Simulation summary

Within r²SCAN, an In atom (bonded to 6 O; 3.64 Å from the defect) at an O vacancy with one H 2.6 Å away (charge -1; as H on metal; the missing O was bonded to 3 In and 1 Ga; the metals nearest to the vacant site are In at 1.7 Å, Ga at 2.2 Å, In at 2.2 Å, Ga at 2.5 Å and Ga at 3.5 Å) in a-InGaO (In:Ga = 2:1) (remark: such values missed their lab check, which had only other elements; a learned potential made the glass; metals trap two of the electrons, and in HSE06 such forms are almost never as stable as charge +1) is found to have a quadrupole coupling C_Q of ¹¹⁵In of -79 MHz and a field-gradient asymmetry η of 0.73. An In atom (bonded to 6 O; 3.86 Å from the defect) at an O vacancy (charge 0; the missing O was bonded to 1 Ga and 3 Zn; nearest metals Zn at 1.7 Å, Zn at 1.7 Å, Zn at 1.9 Å, Ga at 2.1 Å and Ga at 3.3 Å) in amorphous In-Ga-Zn-O (In:Ga:Zn = 1:3:6) was studied in HSE06 on r²SCAN geometries (remark: such values missed their lab check, which had only other elements; a learned potential made the glass), where its quadrupole coupling C_Q of ¹¹⁵In equals 184 MHz. An In atom (bonded to 4 O at 2.06 to 2.14 Å) in In2O3 with an amorphous structure (non-defective cell, melt-quench realization 6) was studied in r²SCAN (remark: such values missed their lab check, which had only other elements; a learned potential made the glass), where its quadrupole coupling C_Q of ¹¹⁵In equals 237 MHz and its field-gradient asymmetry η equals 0.34. Within r²SCAN, an In atom (bonded to 6 O; 3.51 Å from the defect) at an O vacancy (charge 0; the missing O was bonded to 2 In and 2 Zn; nearest metals Zn at 1.4 Å, In at 1.8 Å, Zn at 1.9 Å, In at 2.5 Å and In at 3.5 Å) in amorphous In-Ga-Zn oxide (In:Ga:Zn = 2:1:3) (remark: such values missed their lab check, which had only other elements; a learned potential made the glass; the sign means little, as η is near 1) is found to have a quadrupole coupling C_Q of ¹¹⁵In of -80 MHz and a field-gradient asymmetry η of 0.91.